DFT results

formation of neutral [Hg(OH)2(H2O)] plus H2O and H⁺ from the [Hg(OH)(H2O)3]⁺ cation in water | r²SCAN-D4/SMD//B3LYP-D4 with 12 explicit outer waters (remark: the same calculation in ωB97M-V/SMD missed its lab check; the method's mean absolute error on like measurements is 2.6 log units) | negative base-10 logarithm of the acid dissociation constant at 25 °C 2.0
ruthenium deposition via RuO4(g) → Ru(s) + 2 O2(g) | rev-vdW-DF2 (remark: this method missed its lab check, putting depositions too far uphill) | electronic contribution to the reaction energy 3.29 eV | ΔG at 200 °C with each gas at 1 bar 2.51 eV | ΔG at 300 °C with each gas at 1 bar 2.35 eV | ΔG at 400 °C with each gas at 1 bar 2.20 eV
the gas-phase dissociation Ru(allyl)I⁺ → Ru(allyl)⁺ + I | ωB97M-V//ωB97X-D3(BJ) (remark: not checked against measurements; a ground state's spin is unsure) | energy change on dissociation at 0 K 1.54 eV
amorphous oxide of In and Ga in the atomic ratio 1:5, O atom (bonded to 3 Ga at 1.89 to 1.97 Å), undefected host, quenched structure no. 1 | r2SCAN (remark: such values missed their lab check; a learned potential made the glass) | C_Q(¹⁷O) 7.23 MHz | electric-field-gradient (EFG) asymmetry η 0.21